Computed values

GGA-PBEsol gives Hf2Zr2CN3 (R-3m) an energy of formation of -1.7 eV/atom.

r2SCAN+rVV10 gives CaGa2Al (I4_1/amd) an energy of formation of -0.5 eV/atom.

r2SCAN+rVV10 gives Ba3InS4Cl (I4/mcm) an energy of formation of -2.1 eV/atom.

r²SCAN predicts that MgPtBi (F-43m) has an energy of formation of -0.6 eV/atom.